DFT results

* Hf3CoIrCuInSb2 in P3m1, (10-13) surface, no spin: r2SCAN (remark: may be polar) surface formation energy 1.9 J/m^2
* Li6Ba8Mg2NF23 in Imm2, (011) surface: HSE06, as a correction to r²SCAN (remark: from the mean of two faces 0.5 eV apart) ionization potential from the HSE06 hybrid functional 3.00 eV, electron affinity χ calculated with HSE06 -0.42 eV
* HoIr in Pm-3m, no. 221: r2SCAN ρ 15.27 g cm⁻³, formation energy with respect to competing phases -22 meV per atom, DOS at EF 0.27 per eV per atom
* BaPbMgTeO6 in F-43m, no. 216: r2SCAN electronic dielectric permittivity εel (r2SCAN meta-GGA) 4.45
* Li2SrBr4 in P4_122, no. 91: r2SCAN bulk modulus 20 GPa
* LiCa3GaAs2S2 in P2/m, no. 10: r2SCAN magnetic moment 0.0 Bohr magnetons per atom
* Y5Hf3N8 in R-3m, no. 166: r2SCAN shear modulus G 155 GPa, modulus of elasticity in tension 374 GPa
* Mg3Al2Si3O12 in Ia-3d, (100) surface: r2SCAN surface formation energy 1.8 J/m^2
* Li2AgGaSiS5 in P2_1, no. 4: HSE06 magnetic moment 0.0 Bohr magnetons per atom
* Hf2CN in R-3m, no. 166: r2SCAN mean atomic volume 12 Å³ per atom
* Cs4GeTe4 in P-43n, no. 218: the study of doping limits (r²SCAN+rVV10, against HSE06's band edges) EC − EF at the n-type doping limit -0.06 eV
* MgTiTa2N4(01-11) slab in P-3m1, no. 164: r2SCAN surface formation energy 2.3 J/m^2